Calculated properties

an adatom of Pt on free-standing monolayer 2H-MoTe2 by HSE06 hybrid DFT (remark: the same atoms are lower as another defect; such sites, shapes and spins missed their lab check) -> Pt height above the top atomic layer in charge state -1 1.28 Å, Bader charge on Pt (q = -1) -0.57 e